compound & space group & case & method & work function Φ [eV] \\
\hline
orthorhombic Ra2Pb & Pnma, No. 62 & (201) face & r2SCAN & 2.66 \\